Computed values

Compound & System & Functional & Remark & Result \\
\hline
amorphous In-Ga-Zn oxide (In:Ga:Zn = 2:3:1) & Ga atom (bonded to 4 O; 3.99 Å from the defect) at an O vacancy holding one H (charge +1; as H on metal; the missing O was bonded to 1 In and 2 Ga; nearest metals Ga at 1.6 Å, In at 2.5 Å, Ga at 2.8 Å, Ga at 2.8 Å and In at 3.2 Å) & LAK on r²SCAN geometries & such values missed their lab check; a learned potential made the glass; includes a lasting rearrangement of the glass & C_Q (e²qQ/h) of ⁷¹Ga 8.5 MHz \\
a-GaZnO (Ga:Zn = 2:1) & Ga atom (bonded to 4 O; 3.87 Å from the defect) at interstitial H (charge +1; as a hydroxyl; nearest metals Zn at 2.3 Å, Ga at 2.4 Å, Zn at 2.5 Å, Ga at 2.7 Å and Ga at 3.2 Å) & LAK on r²SCAN geometries & such values missed their lab check; a learned potential made the glass; includes a lasting rearrangement of the glass & C_Q (e²qQ/h) of ⁷¹Ga 26.4 MHz \\
a-GaZnO (Ga:Zn = 1:1) & Ga atom (bonded to 4 O; 3.34 Å from the defect) at an O vacancy (charge +2; the missing O was bonded to 2 Ga and 1 Zn; nearest metals Ga at 2.7 Å, Ga at 3.2 Å, Ga at 3.3 Å, Zn at 3.4 Å and Ga at 3.5 Å) & LAK on r²SCAN geometries & such values missed their lab check; a learned potential made the glass; includes a lasting rearrangement of the glass & C_Q (e²qQ/h) of ⁷¹Ga 25.4 MHz \\
a-GaZnO (Ga:Zn = 5:1) & Ga atom (bonded to 4 O; 2.62 Å from the defect) (the higher in coupling of 2 such) at interstitial H (charge -1; as H on metal; nearest metals Zn at 1.7 Å, Ga at 1.7 Å, Ga at 2.6 Å, Ga at 2.6 Å and Ga at 3.3 Å) & HSE06 on r²SCAN geometries & such values missed their lab check; a learned potential made the glass; usually not the lowest form at this charge; the sign means little, as η is near 1 & C_Q (e²qQ/h) of ⁷¹Ga 12.8 MHz \\
amorphous In-Ga oxide (In:Ga = 1:5) & Ga atom (bonded to 4 O at 1.83 to 1.86 Å), defect-free, quenched sample 4 & LAK on r²SCAN geometries & such values missed their lab check; a learned potential made the glass; the sign means little, as η is near 1 & C_Q (e²qQ/h) of ⁷¹Ga 14.7 MHz \\
amorphous In-Ga-Zn oxide (In:Ga:Zn = 1:4:1) & Ga atom (neighbours O at 1.82, 1.86, 1.87 and 1.91 Å; nearest metal In at 3.16 Å; 2.28 Å from the defect) at an O vacancy (charge +2; the missing O was bonded to 2 Ga and 1 Zn; nearest metals Zn at 2.0 Å, Ga at 2.3 Å, Ga at 2.6 Å, In at 3.0 Å and Ga at 3.7 Å) & HSE06 on r²SCAN geometries & such values missed their lab check; a learned potential made the glass; includes a lasting rearrangement of the glass & C_Q (e²qQ/h) of ⁷¹Ga 11.6 MHz; ηQ 0.30 \\
amorphous multicomponent oxide with In, Ga and Zn cations in a mole ratio of 1:2:1 & Ga atom (bonded to 4 O at 1.82 to 1.88 Å) (the higher in coupling of 2 such), no defects, quench #7 & LAK on r²SCAN geometries & such values missed their lab check; a learned potential made the glass & C_Q (e²qQ/h) of ⁷¹Ga 18.3 MHz \\
a-InGaO (In:Ga = 1:2) & Ga atom (bonded to 4 O at 1.81 to 1.91 Å) (the higher in coupling of 2 such), no defects, quench #4 & r²SCAN with semicore states & such values missed their lab check; a learned potential made the glass & C_Q (e²qQ/h) of ⁷¹Ga 19.9 MHz \\
a-InGaO (In:Ga = 2:1) & Ga atom (bonded to 4 O; 3.54 Å from the defect) at an O vacancy holding two H (charge 0; as two H on metals; the missing O was bonded to 2 In and 1 Ga; nearest metals Ga at 1.9 Å, In at 2.0 Å, In at 2.1 Å, In at 3.4 Å and In at 3.8 Å) & r²SCAN & such values missed their lab check; a learned potential made the glass; the structure isn't a minimum in HSE06; includes a lasting rearrangement of the glass; the sign means little, as η is near 1 & C_Q (e²qQ/h) of ⁷¹Ga -18.5 MHz; ηQ 0.91 \\
Ga2O3 (amorphous) & Ga atom (bonded to 4 O; 2.03 Å from the defect) at an O vacancy (charge +2; the missing O was bonded to 3 Ga; nearest metals Ga at 1.6 Å, Ga at 2.0 Å, Ga at 2.1 Å, Ga at 3.6 Å and Ga at 3.6 Å) & r²SCAN & such values missed their lab check; a learned potential made the glass; includes a lasting rearrangement of the glass & C_Q (e²qQ/h) of ⁷¹Ga -17.1 MHz; ηQ 0.75 \\
amorphous multicomponent oxide with In, Ga and Zn cations in a mole ratio of 1:3:2 & Ga atom (bonded to 4 O; 3.20 Å from the defect) at an O vacancy with one H 3.9 Å away (charge -1; as H on metal; the missing O was bonded to 1 Ga and 3 Zn; the metals nearest to the vacant site are Ga at 1.6 Å, Zn at 1.6 Å, Ga at 2.0 Å, Ga at 3.2 Å and Ga at 3.3 Å) & LAK on r²SCAN geometries & such values missed their lab check; a learned potential made the glass; it may ionize in a larger cell; metals trap two of the electrons, and in HSE06 such forms are almost never as stable as charge +1 & C_Q (e²qQ/h) of ⁷¹Ga 13.0 MHz \\
amorphous In-Ga-Zn oxide (In:Ga:Zn = 1:3:6) & Ga atom (neighbours O at 1.80, 1.86 and 1.92 Å; H at 1.62 Å; nearest metal Zn at 2.89 Å; 1.6 Å from the defect) at an O vacancy holding two H (charge +2; as one H on metal and a hydroxyl; the missing O was bonded to 1 Ga and 3 Zn; nearest metals Ga at 1.6 Å, Zn at 2.1 Å, Zn at 2.1 Å, Zn at 2.6 Å and In at 3.4 Å) & r²SCAN & such values missed their lab check; a learned potential made the glass & C_Q (e²qQ/h) of ⁷¹Ga -17.7 MHz; ηQ 0.81 \\
InGaZnO4 in a low-density amorphous state at 4.75 g/cm³ & Ga atom (neighbours O at 1.83, 1.83 and 1.85 Å; H at 1.62 Å; nearest metal Ga at 2.97 Å; 1.62 Å from the defect) at an O vacancy holding two H (charge 0; as two H on metals; the missing O was bonded to 1 In and 3 Zn; nearest metals Zn at 1.8 Å, In at 1.9 Å, Zn at 2.0 Å, Zn at 3.2 Å and Zn at 3.2 Å) & HSE06 on r²SCAN geometries & such values missed their lab check; a learned potential made the glass; includes a lasting rearrangement of the glass; the sign means little, as η is near 1 & C_Q (e²qQ/h) of ⁷¹Ga -5.4 MHz; ηQ 0.86 \\
amorphous multicomponent oxide with In, Ga and Zn cations in a mole ratio of 5:1:6 & Ga atom (bonded to 4 O; 3.85 Å from the defect) at interstitial H (charge -1; as H on metal; nearest metals In at 1.9 Å, In at 2.1 Å, Zn at 2.7 Å, Zn at 2.9 Å and In at 3.1 Å) & HSE06 on r²SCAN geometries & such values missed their lab check; a learned potential made the glass; usually not the lowest form at this charge & C_Q (e²qQ/h) of ⁷¹Ga 12.5 MHz \\